Within DFT (PBEsol), monoclinic Al₅GaP₆ (Pm, monoclinic) is found to have an E_f of -0.54 eV per atom.
Within MACE-MPA-0 (machine-learned potential), hexagonal NiCoPd₂Ge₂ (P6̄m2, hexagonal) is found to have an E_f of -0.27 eV per atom.
Within MACE-MPA-0 (machine-learned potential), monoclinic SnMgO₂ (Pm, monoclinic) (remark: doubtful: it includes the strain energy of another functional's geometry) is found to have an E_f of -1.93 eV per atom.
Within DFT (PBE), hexagonal SiGe (P6₃/mmc, hexagonal) is found to have an E_f of 0.35 eV per atom.